First-principles data

Calculations on Ca3SbBrCl2 (P4/mmm) with DFT-PBEsol yield a formation energy per atom of -1.87 eV atom⁻¹. Calculations on In2CuAg2 (I4/mmm, No. 139) with DFT-r2SCAN yield a formation energy per atom of 0.08 eV atom⁻¹. In the lab, In2Te3 (F-43m) shows a formation enthalpy of -192 kJ/mol. Calculations on In2Te3 (indium sesquitelluride) (Fmm2, No. 42) with PET-OMAD-S (machine-learned potential) (remark: doubtful: it includes the strain energy of another functional's geometry) yield a formation energy per atom of -0.22 eV atom⁻¹. With DFT-PBEsol, we obtain for SnSrCs2GeSe4 (Cm, No. 8) a formation energy per atom of -1.05 eV atom⁻¹. With DFT-HSE06, we obtain for In3Cu2Ti3 (P-62m, No. 189) (remark: doubtful) a formation energy per atom of -0.15 eV atom⁻¹. Calculations on RuNb3 (P4/mmm, No. 123) with RPA@PBEsol (remark: doubtful: it includes the strain energy of another functional's geometry) yield a formation energy per atom of -0.24 eV atom⁻¹. With MACE-MPA-0 (machine-learned potential), we obtain for thortveitite-type magnesium diarsenate (C2/m, No. 12) a formation energy per atom of -2.01 eV atom⁻¹. With BEEF-vdW, we obtain for GaCuY (C2/m, No. 12) a formation energy per atom of -0.51 eV atom⁻¹.